When gaseous CoMe(CO) (name: carbonyl(methyl)cobalt) is calculated with ωB97M-V//ωB97X-D3(BJ), the E(cation//cation) − E(cation//neutral) is -0.62 eV.